First-principles data

* diamond cubic Si (Fd-3m), Bi on Si's site next to Sb on Si's site, charge 0, atom: Sb with 6 Si at 2.52 to 3.20 Å and 1 Bi at 3.14 Å, part of the defect: r2SCAN ΔSCF (remark: such values missed their lab check, which had only other elements; one k-point can split like atoms by about 0.3 eV) Sb 3d XPS chemical shift vs. Sb on the Si site (q = +1) -1.07 eV, Sb 3d BE shift due to initial-state effects, relative to the Sb-on-Si defect at q = +1 -0.82 eV, final-state relaxation contribution to the Sb 3d BE shift (reference: Sb on the Si sublattice at charge +1) -0.25 eV